We ran PBE0-D3(BJ)/SMD//B3LYP-D4 on the aqueous cleavage of the Si-Si bond of SiH(SiH3)(OH)-SiH3 (a cluster model of silicon) by OH⁻ (3 further explicit waters, etchant at 1 mol/L, associative path) (remark: this method missed its lab check) and found that its Gibbs energy of the reactant complex relative to the separated reactants (25 °C) is -15.8 kJ/mol, its Gibbs energy of the first transition state relative to the separated reactants (Si-O forms, 25 °C) is 39.9 kJ/mol, its Gibbs energy of the first intermediate relative to the separated reactants (adduct, 25 °C) is 20.9 kJ/mol, its Gibbs energy of the second transition state relative to the separated reactants (Si-Si breaks, 25 °C) is 23.5 kJ/mol, its Gibbs energy of the second intermediate relative to the separated reactants (with the bond broken and a new group on the center, 25 °C) is -0.2 kJ/mol and its Gibbs energy of the third transition state relative to the separated reactants (H transfer, 25 °C) is 1.4 kJ/mol.

When the Ga-As hydrolysis step in acidic wet etching of GaAs (modeled by the Ga(OH)₂(H₂O)-AsH₂ cluster) with aqueous H₃O⁺ (no further explicit waters, etchant at 1 mol/L, hydrolysis) is calculated with r2SCAN-D4/SMD//B3LYP-D4 (remark: this method missed its lab check; includes the metal's uptake of water; the metal may hold too few waters; with so few waters the separated reactants lie too high, so the etchant seems too reactive), the Gibbs energy of the reactant complex relative to the separated reactants (25 °C) is -64.2 kJ/mol, the Gibbs energy of the first transition state relative to the separated reactants (H transfer, 25 °C) is 2.1 kJ/mol, the Gibbs energy of the intermediate relative to the separated reactants (with the bond whole and no new group other than water on the metal, 25 °C) is -40.9 kJ/mol, the Gibbs energy of the second transition state relative to the separated reactants (Ga-As breaks, 25 °C) is -29.7 kJ/mol and the Gibbs energy of the product complex relative to the separated reactants (25 °C) is -33.1 kJ/mol.

When the aqueous SiH₂(OH)-GeH₃ + F⁻ reaction (Si–Ge cleavage, SiGe cluster model) (3 further explicit waters, etchant at 1 mol/L, associative path) is calculated with DLPNO-CCSD(T)/CBS//B3LYP-D4 plus ωB97M-V/SMD solvation (remark: this method missed its lab check), the Gibbs energy of the reactant complex relative to the separated reactants (25 °C) is 23.9 kJ/mol, the Gibbs energy of the first intermediate relative to the separated reactants (adduct, 25 °C) is 35.3 kJ/mol, the Gibbs energy of the second transition state relative to the separated reactants (Si-Ge breaks, 25 °C) is 33.8 kJ/mol, the Gibbs energy of the second intermediate relative to the separated reactants (with the bond broken and a new group on the center, 25 °C) is 22.4 kJ/mol, the Gibbs energy of the third transition state relative to the separated reactants (H transfer, 25 °C) is 26.8 kJ/mol and the Gibbs energy of the product complex relative to the separated reactants (25 °C) is -50.9 kJ/mol.

We ran r2SCAN-D4/SMD//B3LYP-D4 on Si–O bond cleavage in SiH(OH)₂–OSiH₃ (HSQ cluster model) by H₃PO₄ in aqueous solution (3 further explicit waters, etchant at 1 mol/L, associative path) (remark: this method missed its lab check) and found that its Gibbs energy of the reactant complex relative to the separated reactants (25 °C) is 10.4 kJ/mol, its Gibbs energy of the first transition state relative to the separated reactants (Si-O forms, 25 °C) is 47.9 kJ/mol, its Gibbs energy of the first intermediate relative to the separated reactants (adduct, 25 °C) is 38.8 kJ/mol, its Gibbs energy of the second transition state relative to the separated reactants (H transfer, 25 °C) is 57.5 kJ/mol, its Gibbs energy of the second intermediate relative to the separated reactants (adduct, 25 °C) is 62.6 kJ/mol and its Gibbs energy of the third transition state relative to the separated reactants (Si-O breaks, 25 °C) is 66.6 kJ/mol.